| formula | system | functional | remark | potential energy with respect to the substrate at rest and the projectile at infinite separation [eV] |
|---|---|---|---|---|
| Si(100)-(2×1) surface with all dimers doubly occupied by Cl (one per dimer atom) | one impact of a neutral 50 eV Xe atom, normal incidence aimed 1.91 Å from one Si and 0.14 Å from another, these lying 1.2 Å and 2.5 Å below the top respectively, slab at 0 K, at F_max on the projectile | PBEsol on r2SCAN geometries | not checked against measurements; one trajectory, not a mean | 14.58 |